Simulation summary

hybrid DFT (HSE06) run on As vacancy close to the interface between Al2O3 and the As-terminated In0.5Ga0.5As(001) surface, 3.8 Å into the In0.5Ga0.5As from interface 1, the upper As-terminated (001) face of In0.5Ga0.5As against Al2O3, at a site bonded to 2 Ga + 2 In (remark: one site in one model; a metastable level; includes a wider rearrangement of the stack; not converged with the cell's size; this method missed its lab check) finished: thermodynamic charge transition level ε(0/-1) referenced to the In0.5Ga0.5As valence band maximum = 0.37 eV, E_C − E_t (0/-1, In0.5Ga0.5As) = 0.15 eV, (0/-1) charge transition level above the VBM of amorphous Al2O3 = 4.44 eV, E_C − E_t (0/-1, a-Al2O3) = 1.00 eV